DFT results

* GaN, Si_Ga-Va_Ga associate, charge -1, spin 1/2, about C1 symmetry, nucleus: Ga with 4 N at 1.92 to 1.95 Å, 1.93 Å from the atom with the most spin: HSE06 (remark: the isotropic part lacks core polarization) gallium-69 contact hyperfine constant -96.5 MHz, dipolar hyperfine coupling T(⁶⁹Ga) (A∥ = A_iso + 2T) 3.33 MHz
* β-Ga₂O₃ [No. 12], Zn_Ga defect, charge +1, spin 1, on the Ga site with 4 O at a mean 1.84 Å, about Cs symmetry, nucleus: Ga with 6 O at 1.92 to 2.06 Å, 2.04 Å from the atom with the most spin, mean of 2 alike: HSE06 (remark: the isotropic part lacks core polarization) gallium-69 contact hyperfine constant -24.1 MHz, dipolar hyperfine coupling T(⁶⁹Ga) (A∥ = A_iso + 2T) 0.14 MHz